## Si/Ge₀.₃₁₂₅Si₀.₆₈₇₅, (001) orientation, at the in-plane lattice constant of Si₀.₇₈₁₂₅Ge₀.₂₁₈₇₅
HSE06 + spin-orbit coupling results
CBM of Ge0.3125Si0.6875 relative to Si: 0.242 eV
VBM of Si relative to Ge0.3125Si0.6875: -0.218 eV
calculated energy gap of Si: 0.979 eV
calculated energy gap of Ge0.3125Si0.6875: 1.00 eV

## In0.875Al0.125P/In0.4375Ga0.5625As0.25P0.75 on InP(110)
HSE06 + spin-orbit coupling results
CBM of In₀.₄₃₇₅Ga₀.₅₆₂₅As₀.₂₅P₀.₇₅ relative to In₀.₈₇₅Al₀.₁₂₅P: -0.250 eV
VBM of In₀.₈₇₅Al₀.₁₂₅P relative to In₀.₄₃₇₅Ga₀.₅₆₂₅As₀.₂₅P₀.₇₅: -0.300 eV
calculated energy gap of In₀.₈₇₅Al₀.₁₂₅P: 1.54 eV
calculated energy gap of In₀.₄₃₇₅Ga₀.₅₆₂₅As₀.₂₅P₀.₇₅: 0.987 eV

## β-Ga₁.₂₅Al₀.₇₅O₃/β-Ga₂O₃, (010) orientation, at the in-plane lattice constant of β-Ga₂O₃
a dielectric-dependent hybrid + spin-orbit coupling results
CBM of β-Ga2O3 relative to β-Ga1.25Al0.75O3: -0.748 eV
calculated energy gap of β-Ga1.25Al0.75O3: 5.78 eV
calculated energy gap of β-Ga₂O₃: 5.04 eV

## SrZrO₃/BaSnO₃, (001) orientation, at the in-plane lattice constant of SrZrO₃
a dielectric-dependent hybrid + spin-orbit coupling results
remark: this method failed a lab check: barrier for electrons
CBM of BaSnO₃ relative to SrZrO₃: -2.81 eV

## Ga₀.₅₆₂₅Al₀.₄₃₇₅N/Ga₀.₆₂₅Al₀.₃₇₅N, (0001) orientation, at the in-plane lattice constant of GaN
HSE06 + spin-orbit coupling results
CBM of Ga0.625Al0.375N relative to Ga0.5625Al0.4375N: -0.0869 eV
calculated energy gap of Ga0.5625Al0.4375N: 4.00 eV
calculated energy gap of Ga0.625Al0.375N: 3.88 eV

## Ag₀.₅K₀.₅NbO₃/LaAlO₃, (001) orientation, at the in-plane lattice constant of NdGaO₃
a dielectric-dependent hybrid + spin-orbit coupling results
remark: this method failed a lab check: barrier for electrons
CBM of LaAlO3 relative to Ag0.5K0.5NbO3: 2.39 eV

## GaP/AlP₀.₃₇₅As₀.₆₂₅, (001) orientation, at the in-plane lattice constant of GaP
HSE06 + spin-orbit coupling results
CBM of AlP0.375As0.625 relative to GaP: -0.552 eV
VBM of GaP relative to AlP0.375As0.625: 0.107 eV
calculated energy gap of GaP: 2.22 eV
calculated energy gap of AlP0.375As0.625: 1.77 eV

## CdTe/CdSe0.4375Te0.5625 on CdTe(001)
HSE06 + spin-orbit coupling results
CBM of CdSe₀.₄₃₇₅Te₀.₅₆₂₅ relative to CdTe: -0.339 eV
VBM of CdTe relative to CdSe₀.₄₃₇₅Te₀.₅₆₂₅: 0.132 eV
calculated energy gap of CdTe: 1.27 eV
calculated energy gap of CdSe₀.₄₃₇₅Te₀.₅₆₂₅: 1.06 eV

## Al0.4375Ga0.5625As/AlAs0.4375P0.5625 on AlAs0.3125P0.6875(110)
HSE06 + spin-orbit coupling results
CBM of AlAs₀.₄₃₇₅P₀.₅₆₂₅ relative to Al₀.₄₃₇₅Ga₀.₅₆₂₅As: -0.273 eV
VBM of Al₀.₄₃₇₅Ga₀.₅₆₂₅As relative to AlAs₀.₄₃₇₅P₀.₅₆₂₅: 0.721 eV
calculated energy gap of Al₀.₄₃₇₅Ga₀.₅₆₂₅As: 1.57 eV
calculated energy gap of AlAs₀.₄₃₇₅P₀.₅₆₂₅: 2.02 eV

## AlAs/In0.0625Ga0.9375As0.8125P0.1875 on GaAs(001)
HSE06 + spin-orbit coupling results
CBM of In₀.₀₆₂₅Ga₀.₉₃₇₅As₀.₈₁₂₅P₀.₁₈₇₅ relative to AlAs: -0.0645 eV
VBM of AlAs relative to In₀.₀₆₂₅Ga₀.₉₃₇₅As₀.₈₁₂₅P₀.₁₈₇₅: -0.514 eV
calculated energy gap of AlAs: 1.97 eV
calculated energy gap of In₀.₀₆₂₅Ga₀.₉₃₇₅As₀.₈₁₂₅P₀.₁₈₇₅: 1.39 eV

## Ge0.90625Sn0.09375/Ge on Ge0.90625Sn0.09375(001)
HSE06 + spin-orbit coupling results
CBM of Ge relative to Ge₀.₉₀₆₂₅Sn₀.₀₉₃₇₅: 0.117 eV
VBM of Ge₀.₉₀₆₂₅Sn₀.₀₉₃₇₅ relative to Ge: 0.0255 eV
calculated energy gap of Ge₀.₉₀₆₂₅Sn₀.₀₉₃₇₅: 0.363 eV
calculated energy gap of Ge: 0.506 eV

## GaAs/AlP₀.₅As₀.₅, (001) orientation, at the in-plane lattice constant of GaAs
HSE06 + spin-orbit coupling results
CBM of AlP0.5As0.5 relative to GaAs: -0.135 eV
VBM of GaAs relative to AlP0.5As0.5: 0.754 eV
calculated energy gap of GaAs: 1.30 eV
calculated energy gap of AlP0.5As0.5: 1.92 eV

## Mg0.8125Hg0.1875Te/Cd0.625Hg0.375Te, (001) orientation, at the in-plane lattice constant of Cd0.625Hg0.375Te
HSE06 + spin-orbit coupling results
CBM of Cd0.625Hg0.375Te relative to Mg0.8125Hg0.1875Te: -0.819 eV
VBM of Mg0.8125Hg0.1875Te relative to Cd0.625Hg0.375Te: -0.584 eV
calculated energy gap of Mg0.8125Hg0.1875Te: 2.01 eV
calculated energy gap of Cd0.625Hg0.375Te: 0.604 eV

## SrSn0.25Zr0.75O3/BaZrO3, (001) orientation, at the in-plane lattice constant of SrSn0.25Zr0.75O3
a dielectric-dependent hybrid + spin-orbit coupling results
remark: this method failed a lab check: barrier for electrons
CBM of BaZrO3 relative to SrSn0.25Zr0.75O3: -0.782 eV

## Al0.375In0.625Sb/InSb0.8125As0.1875, (001) orientation, at the in-plane lattice constant of InSb0.8125As0.1875
HSE06 + spin-orbit coupling results
remark: a layer has next to no gap
CBM of InSb0.8125As0.1875 relative to Al0.375In0.625Sb: -0.623 eV
VBM of Al0.375In0.625Sb relative to InSb0.8125As0.1875: -0.0606 eV
calculated energy gap of Al0.375In0.625Sb: 0.667 eV
calculated energy gap of InSb0.8125As0.1875: -0.0163 eV

## Ga0.1875Al0.8125P/AlP0.375As0.625, (001) orientation, at the in-plane lattice constant of Ga0.1875Al0.8125P
HSE06 + spin-orbit coupling results
CBM of AlP0.375As0.625 relative to Ga0.1875Al0.8125P: -0.0508 eV
VBM of Ga0.1875Al0.8125P relative to AlP0.375As0.625: -0.382 eV
calculated energy gap of Ga0.1875Al0.8125P: 2.24 eV
calculated energy gap of AlP0.375As0.625: 1.81 eV

## Si0.15625Ge0.84375/Ge0.96875Sn0.03125 on Si0.3125Ge0.6875(110)
HSE06 + spin-orbit coupling results
CBM of Ge₀.₉₆₈₇₅Sn₀.₀₃₁₂₅ relative to Si₀.₁₅₆₂₅Ge₀.₈₄₃₇₅: -0.155 eV
VBM of Si₀.₁₅₆₂₅Ge₀.₈₄₃₇₅ relative to Ge₀.₉₆₈₇₅Sn₀.₀₃₁₂₅: -0.237 eV
calculated energy gap of Si₀.₁₅₆₂₅Ge₀.₈₄₃₇₅: 0.865 eV
calculated energy gap of Ge₀.₉₆₈₇₅Sn₀.₀₃₁₂₅: 0.473 eV

## In0.5625Al0.3125Ga0.125As/InAs0.4375P0.5625 on InP(001)
HSE06 + spin-orbit coupling results
CBM of InAs₀.₄₃₇₅P₀.₅₆₂₅ relative to In₀.₅₆₂₅Al₀.₃₁₂₅Ga₀.₁₂₅As: -0.183 eV
VBM of In₀.₅₆₂₅Al₀.₃₁₂₅Ga₀.₁₂₅As relative to InAs₀.₄₃₇₅P₀.₅₆₂₅: 0.0108 eV
calculated energy gap of In₀.₅₆₂₅Al₀.₃₁₂₅Ga₀.₁₂₅As: 1.07 eV
calculated energy gap of InAs₀.₄₃₇₅P₀.₅₆₂₅: 0.896 eV

## MgSe/Cd₀.₆₂₅Zn₀.₃₇₅Se, (001) orientation, at the in-plane lattice constant of MgSe
HSE06 + spin-orbit coupling results
CBM of Cd0.625Zn0.375Se relative to MgSe: -1.05 eV
VBM of MgSe relative to Cd0.625Zn0.375Se: -0.842 eV
calculated energy gap of MgSe: 3.52 eV
calculated energy gap of Cd0.625Zn0.375Se: 1.63 eV

## Cd₀.₈₁₂₅Zn₀.₁₈₇₅Se/Zn₀.₃₇₅Cd₀.₂₅Mg₀.₃₇₅S₀.₀₆₂₅Se₀.₉₃₇₅, (001) orientation, at the in-plane lattice constant of InP
HSE06 + spin-orbit coupling results
CBM of Zn0.375Cd0.25Mg0.375S0.0625Se0.9375 relative to Cd0.8125Zn0.1875Se: 0.614 eV
VBM of Cd0.8125Zn0.1875Se relative to Zn0.375Cd0.25Mg0.375S0.0625Se0.9375: 0.329 eV
calculated energy gap of Cd0.8125Zn0.1875Se: 1.46 eV
calculated energy gap of Zn₀.₃₇₅Cd₀.₂₅Mg₀.₃₇₅S₀.₀₆₂₅Se₀.₉₃₇₅: 2.40 eV

## GaP/AlP₀.₃₇₅As₀.₆₂₅, (001) orientation, at the in-plane lattice constant of AlAs₀.₄₃₇₅P₀.₅₆₂₅
HSE06 + spin-orbit coupling results
CBM of AlP0.375As0.625 relative to GaP: -0.225 eV
VBM of GaP relative to AlP0.375As0.625: 0.311 eV
calculated energy gap of GaP: 1.88 eV
calculated energy gap of AlP0.375As0.625: 1.97 eV

## Ge₀.₀₉₃₇₅Si₀.₉₀₆₂₅/Ge₀.₂₅Si₀.₇₅, (001) orientation, at the in-plane lattice constant of Si
HSE06 + spin-orbit coupling results
CBM of Ge0.25Si0.75 relative to Ge0.09375Si0.90625: 0.0532 eV
VBM of Ge0.09375Si0.90625 relative to Ge0.25Si0.75: -0.164 eV
calculated energy gap of Ge0.09375Si0.90625: 1.05 eV
calculated energy gap of Ge0.25Si0.75: 0.935 eV

## Pb₀.₅Ba₀.₅TiO₃/SrTi₀.₇₅Sn₀.₂₅O₃, (001) orientation, at the in-plane lattice constant of GdScO₃
a dielectric-dependent hybrid + spin-orbit coupling results
remark: this method failed a lab check: barrier for electrons
CBM of SrTi0.75Sn0.25O3 relative to Pb0.5Ba0.5TiO3: 0.256 eV

## Ge/Si0.59375Ge0.40625 on Si0.25Ge0.75(001)
HSE06 + spin-orbit coupling results
CBM of Si₀.₅₉₃₇₅Ge₀.₄₀₆₂₅ relative to Ge: -0.390 eV
VBM of Ge relative to Si₀.₅₉₃₇₅Ge₀.₄₀₆₂₅: 0.459 eV
calculated energy gap of Ge: 0.704 eV
calculated energy gap of Si₀.₅₉₃₇₅Ge₀.₄₀₆₂₅: 0.772 eV